Computed values

We ran DFT (PBEsol) on stannite Cu2ZnSiS4 in I-42m and found that its elastic tensor component C13 is 75.82 GPa, its elastic tensor component C33 is 122.0 GPa, its elastic tensor component C44 is 51.36 GPa, its Poisson's ratio (Voigt–Reuss–Hill average) is 0.320, its longitudinal sound velocity v_l (polycrystalline) is 5.862 km s⁻¹ and its shear sound speed (polycrystalline) is 3.013 km s⁻¹.
When LaPdCuZn in R3m is calculated with HISS, the elastic tensor component C13 is 47.00 GPa, the elastic tensor component C33 is 109.5 GPa, the elastic tensor component C44 is 21.14 GPa, the Poisson's ratio (Voigt–Reuss–Hill average) is 0.330, the longitudinal sound velocity v_l (polycrystalline) is 3.853 km s⁻¹ and the shear sound speed (polycrystalline) is 1.939 km s⁻¹.
We ran DFT (PBEsol) on PdBaAs in P6̄m2 (on the lattice of LiBaAs) and found that its elastic tensor component C13 is 35.94 GPa, its elastic tensor component C33 is 67.94 GPa, its elastic tensor component C44 is 24.53 GPa, its Poisson's ratio (Voigt–Reuss–Hill average) is 0.306, its longitudinal sound velocity v_l (polycrystalline) is 3.560 km s⁻¹ and its shear sound speed (polycrystalline) is 1.882 km s⁻¹.
We ran DFT (PBEsol) on Pb₃CdS₄ in R3̄m and found that its elastic tensor component C13 is 51.16 GPa, its elastic tensor component C33 is 92.86 GPa, its elastic tensor component C44 is 35.25 GPa, its Poisson's ratio (Voigt–Reuss–Hill average) is 0.321, its longitudinal sound velocity v_l (polycrystalline) is 3.682 km s⁻¹ and its shear sound speed (polycrystalline) is 1.889 km s⁻¹.